DFT results

Q: What does HSE06 give for VTaMgO6 (No. 8) (remark: doubtful)?
A: The hole mass (harmonic mean over directions) is 1.968 m_e.

Q: What does r²SCAN+D3(BJ)-ATM give for Sn2SrRb2Se4 (No. 12) (remark: doubtful)?
A: The hole mass (harmonic mean over directions) is 0.605 m_e.

Task: estimate the r2SCAN result for Zr6MoWN12 (Cm).
Answer: hole mass (harmonic mean over directions) 1.714 m_e and energy of mixing from Zr3WN6 and Zr3MoN6 in the Cmc21 structure 0.083 meV/atom

Task: estimate the r²SCAN+rVV10 result for FeOCl-type ZrNCl (remark: doubtful).
Answer: hole mass (harmonic mean over directions) 0.712 m_e

Q: What does LDA give for GaIrTiMg (No. 216)?
A: The hole mass (harmonic mean over directions) is 0.701 m_e.

Q: What does MS1 give for PtSnZrSe6 (No. 8)?
A: The hole mass (harmonic mean over directions) is 0.514 m_e.

Task: estimate the r²SCAN+D3(BJ) result for a sheet of CuSe2Cl (P21/c) (1 layer).
Answer: hole mass (harmonic mean over directions) 0.874 m_e

Q: What does HSE06 give for PbCuF4 (C2/m)?
A: The hole mass (harmonic mean over directions) is 1.912 m_e and the largest spin moment on one atom is 0.799 μB.

Q: What does r2SCAN give for Rh2Cs2SeS3 (No. 8) (remark: doubtful)?
A: The hole mass (harmonic mean over directions) is 1.016 m_e.

Q: What does PBEsol give for SrPb3Ge2Se8 (C2)?
A: The hole mass (harmonic mean over directions) is 1.142 m_e and the energy of mixing from Sr2GeSe4 and Pb2GeSe4 in the Ama2 structure is -4.911 meV/atom.

Task: estimate the r2SCAN result for CdZnSr4O6 (No. 12) (remark: doubtful).
Answer: hole mass (harmonic mean over directions) 1.652 m_e

Q: What does SOGGA give for TlCdZnAgS4 (No. 82)?
A: The hole mass (harmonic mean over directions) is 0.146 m_e and the highest zone-centre vibration of the computed cell is 305.2 cm⁻¹.

Task: estimate the SG4 result for AuYO2 (No. 166).
Answer: hole mass (harmonic mean over directions) 0.544 m_e

Task: estimate the LDA result for CoPTe (No. 198).
Answer: hole mass (harmonic mean over directions) 0.366 m_e

Q: What does r²SCAN+D3(BJ) give for a nanosheet of Re2S3Se (No. 2) (N = 2 layers)?
A: The hole mass (harmonic mean over directions) is 1.934 m_e.

Q: What does HISS give for TiHf2SiC4 (No. 156) (remark: doubtful)?
A: The hole mass (harmonic mean over directions) is 3.616 m_e.